Simulation summary

* Au2Ag, (0001) thin film, roughly 14 Å in thickness, corresponding to a {111} face of the cubic parent: DFT-PBEsol density of states within about 0.2 eV of the Fermi level 0.278 states/eV per atom
* TiAu, (110) thin film, roughly 7 Å in thickness, outermost Au sites occupied by Cu: DFT (LDA) density of states within about 0.2 eV of the Fermi level 1.378 states/eV per atom, spin polarisation near the Fermi level -4.43 %, largest spin moment on one atom 0.689 μB
* FeCo2 (P-6m2): DFT-r2SCAN density of states within about 0.2 eV of the Fermi level 0.991 states/eV per atom, spin polarisation near the Fermi level -74.50 %, largest spin moment on one atom 2.679 μB
* Ru, (11-20) facet, 6.8 Å thin film: DFT-PBEsol density of states within about 0.2 eV of the Fermi level 1.472 states/eV per atom
* Nb2Mo3 (C2/m), (100) facet, 13.1 Å thin film: DFT-PBE density of states within about 0.2 eV of the Fermi level 0.756 states/eV per atom
* ordered Hf0.5Zr0.5N (P4/mmm), (110) facet, 9.0 Å thin film: optB88-vdW density of states within about 0.2 eV of the Fermi level 0.420 states/eV per atom
* TiTaC2 (R-3m), (11-20) facet, 7.7 Å thin film: WC density of states within about 0.2 eV of the Fermi level 0.341 states/eV per atom
* Fe2SeTe (P-6m2): WC density of states within about 0.2 eV of the Fermi level 1.127 states/eV per atom, spin polarisation near the Fermi level -41.05 %, largest spin moment on one atom 2.106 μB
* Cu, (111) film, about 10 Å thick: PW91 density of states within about 0.2 eV of the Fermi level 0.316 states/eV per atom
* PdNiSeTe (P3m1), (11-20) surface, 4.0 Å film: DFT (LDA) density of states within about 0.2 eV of the Fermi level 1.140 states/eV per atom
* LuLaTe6 (Amm2): PBE+D3(BJ) (remark: doubtful) density of states within about 0.2 eV of the Fermi level 0.252 states/eV per atom
* Al2Cu (P2/m), (001) facet, 6.6 Å thin film: DFT (LDA) density of states within about 0.2 eV of the Fermi level 0.503 states/eV per atom